ZrSnO4 (I41md), wavelength: 193, thickness: 1200, diameter: 40, bias: 3, gap: HSE06, bands: semilocal; a photodiode's simulation (drift-diffusion, with HSE06's gap and AMSET on r2SCAN's bands); photodiode f_3dB: 10.94 GHz; photodiode quantum efficiency (QE) at 193 nm: 100 %; bandwidth-efficiency product: 10.94 GHz; J_sat: 2486.5 A/cm²
BOs3Pa (P63/mmc, no. 194); r2SCAN+rVV10; G: 135 GPa; Young's modulus: 349 GPa
As2Cl5 (P-1); rev-vdW-DF2; density ρ: 2.54 g cm⁻³; E_hull (compound itself excluded from the hull): 58 meV atom⁻¹
Hf2MoO6 (P-1, no. 2); Boltzmann equation in r2SCAN+U (remark: without scattering by spins); κ_L,max/κ_L,min at 300 K from the r²SCAN+U phonon BTE: 1.67; lowest directional κ_L at 300 K (r2SCAN+U, phonon BTE): 15.01 W m⁻¹ K⁻¹; average lattice thermal conductivity at 300 K (r2SCAN+U): 19.4 W m⁻¹ K⁻¹